Simulation summary

At the TASK level, SiGeS4 (I41/a) shows a directional harmonic mean hole mass ⟨1/m<sub>h</sub>*⟩⁻¹ of 0.958 m₀.

At the DFT-PBEsol level, the (010) surface of Sc2Au6In (C2/m) (15.0 Å film) shows a work function Φ of 4.59 eV.

According to DFT-r2SCAN, neutral antisite N on the Al sublattice (NAl) (next to 4 C) in AlNbCN (No. 156) (36-atom host supercell, chemical potentials taken from the elemental phases) has a formation enthalpy of 5.73 eV.

At the B3PW91 level, a substitutional Mn impurity at the B site (MnB) in Mg<sub>3</sub>BN<sub>3</sub> (No. 194) (site fraction 1/6) shows a computed largest spacing between adjacent energy levels near the Fermi level of 2.006 eV, a computed HOMO-LUMO gap of 2.006 eV, a total spin moment m<sub>s</sub> of the cell of 4 μ_B and a highest spin moment of any atom of 3.678 μ_B.